{"compound": "intermetallic MoIrAl", "space_group": "#74", "system": "(100) surface, thickness t = 13.7 Å", "method": "GAM", "vacuum work function [eV]": 4.92}
{"compound": "Ag2CuAl", "space_group": "P2/m", "method": "HSE03", "D(E) averaged from about 0.4 eV below to about 0.4 eV above EF [states/eV per atom]": 0.245}
{"compound": "intermetallic ScZrZn₃", "system": "film, in (010) orientation,, ≈13-Å-thick layer, indices in the ordered crystal's lattice basis", "method": "GGA-PBEsol", "calculated band gap [eV]": 0.00}
{"compound": "cubic perovskite SrFeO3", "space_group": "Pm-3m", "system": "Ni substituting for Fe, 1 in 8", "method": "PBEsol+DMFT", "largest long-lived d-shell local moment in the paramagnetic state [Bohr magnetons]": 3.603, "largest equal-time local magnetic moment of any d shell [Bohr magnetons]": 3.784}
{"compound": "silver copper tin telluride (AgCuSnTe₃)", "space_group": "#11", "method": "r2SCAN meta-GGA", "length of lattice vector a [Å]": 8.367, "b-axis lattice constant [Å]": 4.319, "unit-cell parameter c [Å]": 8.848}
{"compound": "NiSeS", "space_group": "P213", "system": "(001) surface, 5.7 Å film", "method": "r2SCAN meta-GGA", "specific surface energy [J/m2]": 0.27}
{"compound": "intermetallic Zr₄IrPt₇Ag₄", "space_group": "#12", "system": "close dopant pair", "method": "GGA-PBEsol", "remark": "doubtful", "pair binding energy (negative = bound) [eV]": 0.007}
{"compound": "Hf4IrZn3", "space_group": "Pmmm", "system": "neutral Zn-on-Hf antisite (next to 8 Zn), 32-atom cell, from the pure elements", "method": "r2SCAN meta-GGA", "energy of formation [eV]": 0.55}
{"compound": "YAsO", "space_group": "Imm2", "system": "(100) surface, 3.9 Å film", "method": "SG4", "calculated minimum vertical band gap [eV]": 0.369}
{"compound": "B5PAs2Sb2", "space_group": "Imm2", "system": "(010) surface, 6.9 Å film", "method": "HISS", "EA [eV]": 4.36}
{"compound": "hafnium copper carbide (Hf₃CuC)", "space_group": "#63", "system": "(110) surface, thickness t = 6.3 Å", "method": "HSE12", "remark": "doubtful: it includes the strain energy of another functional's geometry", "specific surface energy [J/m2]": 2.44}
{"compound": "Ti4AuAsN2", "space_group": "P-6m2", "system": "Sn substituting for As, 1 in 4", "method": "optB88-vdW", "remark": "doubtful: it includes the strain energy of another functional's geometry", "substitution energy [eV]": 1.83}